With HSE06, we obtain for SrPbSn2O6 (Pmn21) (on the lattice of SrPbRu2O6) a calculated bandgap energy of 3.1 eV.
With PBE+D3(BJ), we obtain for W3VS7Se (P3m1) (+2% biaxial strain in the (0001) plane) an εzz (z normal to the (0001) plane) of -0.618 %.
Calculations on NiFe (R-3m) (+1% biaxial strain in the (0001) plane) with PBEsol yield a D(E) averaged from about 0.2 eV below to about 0.2 eV above EF of 0.907 states/eV per atom, a mean Fermi velocity ⟨vF⟩ of 3.417 10⁵ m/s, a spin polarisation near the Fermi level of -53.77 %, a max. atomic spin moment ms of 2.430 Bohr magnetons and a ⟨σ∥⟩ (tension positive) of 4.077 GPa. In the lab, unstrained Fe0.5Ni0.5 (alloy, Fm-3m) shows an ordered moment of 2.54 μB (single crystal, for Fe, 300 K, disordered, neutron scattering).
With PBE0, we obtain for tetragonal yttrium oxychloride (P4/nmm) (on the lattice of PrOCl) a calculated bandgap energy of 7.3 eV.
With PBE+U, we obtain for Er3Ni2O7 (Cmcm) a cell volume per atom of 12 A^3/atom.
Calculations on Ba3ZrTi2O9 (Pmm2) (+2% uniaxial strain along [001]) with rev-vdW-DF2 (remark: doubtful) yield a reciprocal of the direction-averaged inverse hole effective mass of 1.292 m0.
With LDA, we obtain for Bi2NbS3 (P-3m1) (at 1 GPa) a lattice parameter along the a axis of 4.277 Å, a c-axis lattice parameter of 7.871 Å, a density ρ of 8.082 g/cc, a mean nearest-neighbour distance of 2.758 Å and a mean distance between the niobium site and the 6 closest atoms of 2.563 Å.
Calculations on CuPtAsI (P3m1) with PBE yield a D(E) averaged from about 0.2 eV below to about 0.2 eV above EF of 0.587 states/eV per atom and a mean Fermi velocity ⟨vF⟩ of 3.593 10⁵ m/s.
With PBEsol, we obtain for CsHf2P2 (I4/mmm) a D(E) averaged from about 0.2 eV below to about 0.2 eV above EF of 0.485 states/eV per atom.
Calculations on ordered Ge0.25Si0.75C (P3m1) (-1.5% biaxial strain in the (0001) plane) with PBEsol yield a lattice parameter along the a axis of 3.068 Å, a c-axis lattice parameter of 10.23 Å, a density ρ of 4.080 g/cc, a mean nearest-neighbour distance of 1.881 Å, a minimum first-shell distance around Ge of 1.912 Å and a distance from germanium to the furthest atom in its first coordination sphere of 1.984 Å.
Calculations on a two-dimensional crystal of ordered MoSe0.5S1.5 (+1.2% uniaxial strain along a shortest lattice vector) with HSE06@PBE (remark: doubtful) yield an E_vac − E_CBM of 3.4 eV.
Calculations on CuIr (P4/mmm) with PBE yield a heat of formation of 0.3 eV per atom.
Calculations on rock-salt RbBr (Fm-3m) (-1% biaxial strain in the (001) plane) with PBE yield a reciprocal of the direction-averaged inverse hole effective mass of 1.346 m0.
With PET-OMat-S (machine-learned potential), we obtain for SbAlPAs (R3m) a cell volume per atom of 28 A^3/atom.
With PET-OMat-S (machine-learned potential), we obtain for indium suboxide (In2O) (Pn-3m) a cell volume per atom of 23 A^3/atom.
Calculations on ordered Hf0.5Zr0.5WO4 (P2/m) with PBEsol yield a cell volume per atom of 12 A^3/atom.
Calculations on Ca2ZrSnO6 (Pmm2) with HSE06@PBE yield a calculated bandgap energy of 4.3 eV.
Calculations on Zn2Ga2O5 (P6_3/mmc) with HSE06@PBE yield a calculated bandgap energy of 3.0 eV.
With PET-OMAD-S (machine-learned potential), we obtain for ordered Hf0.5Ti1.5CN (Pmm2) (+3% uniaxial strain along [010], other dimensions held) a strain energy of 14.82 meV atom⁻¹ and a uniaxial tensile stress (negative in compression) of 14.65 GPa.
With r2SCAN, we obtain for AuZr2 (I4/mmm) (on the lattice of CuZr2) a mean Fermi velocity ⟨vF⟩ of 4.915 10⁵ m/s.
With rVV10, we obtain for GeYGa3Te7 (P3m1) a cell volume per atom of 30 A^3/atom.
With revTPSS, we obtain for Pb6SSe5 (Cm) a reciprocal of the direction-averaged inverse hole effective mass of 0.282 m0.
Calculations on Ga3AlP4 (R3m) (at 6 GPa) with PET-OMat-S (machine-learned potential) yield a cell volume per atom of 20 A^3/atom.
With PBEsol, we obtain for MoCoSi (F-43m) (-3% biaxial strain in the (001) plane) a D(E) averaged from about 0.2 eV below to about 0.2 eV above EF of 1.360 states/eV per atom, a mean Fermi velocity ⟨vF⟩ of 1.905 10⁵ m/s, a spin polarisation near the Fermi level of 25.36 %, a max. atomic spin moment ms of 0.262 Bohr magnetons, a strain energy of 28.82 meV atom⁻¹ and a ⟨σ∥⟩ (tension positive) of -11.10 GPa.